First-principles data

In2TeS [Pmn21], (100) slab, 4.2 Å film by GGA-PBEsol => IP 5.34 eV
TaMo3S8 [P-6m2], neutral H_i, 36-atom cell by TPSS => density of states within about 0.4 eV of the Fermi energy 0.282 states/eV per atom
bismuthinite (bismuth trisulfide) [Pnma] by DFT-LDA => calculated bandgap energy 1.05 eV; vs expt.: band gap 1.3 eV (orthorhombic)
Cs2TeI6 (cesium hexaiodotellurate) [Fm-3m], (111) slab, 13.4 Å film by HSE06@PBE => IP 6.06 eV
PbMnCl2I2 [P2/m], sheet, 2 layers by PBE+D3(BJ) => mean nearest-neighbour distance 2.748 angstrom, out-of-plane distance between the outermost atoms 10.33 angstrom, average layer spacing d_avg 6.446 angstrom
InGaSSe [P63mc], two-dimensional structure, 2 layers by PBE+D3(BJ) => electron affinity χ 4.67 eV
CrF2 (chromium difluoride) [P21/c], (001) slab, 11.8 Å film by HSE06 hybrid DFT => calculated bandgap energy 1.38 eV
Mg3As2P4 [P-43m] by GGA-PBEsol => density of states within about 0.4 eV of the Fermi energy 0.295 states/eV per atom, highest Γ-point phonon frequency of the simulation cell 333.7 cm-1
WGeSi [I4mm], (100) surface, 4.9 Å film by PET-MAD-S 1.6 (machine-learned potential) => E_surf 2.24 J/m2
TaN (tantalum mononitride) [P-3m1], F_N, under -1.5% of biaxial strain in the (0001) plane, 1 in 18 by SevenNet-l3i5 (machine-learned potential) => substitutional energy 0.93 eV
TiAlO3 [R-3] by GGA-PBE => cell volume per atom 9.8 Å3/atom
SnGeN2 [Ima2], (010) surface, 11.5 Å film by optB88-vdW => E_surf 1.14 J/m2
BaAg2O2 [I41/amd], neutral Ag_i, 30-atom cell by r2SCAN meta-GGA (remark: doubtful: a label or description may not fit the structure that was computed) => maximum change in position of a host atom 2.606 angstrom
NbP [I41md], (110) surface, 8.2 Å film by GGA-PBE (remark: doubtful: it includes the strain energy of another functional's geometry) => E_surf 2.17 J/m2
Ga2Al4SbPAs4 [C222] by GGA-PBE => incompressibility 64 GPa
In2Ga2AlN5 [Imm2], C_N (next to 2 Al and 2 In), 10% C by mBJ => calculated largest gap near EF 1.306 eV, calculated gap between the highest occupied and lowest unoccupied levels 0.000 eV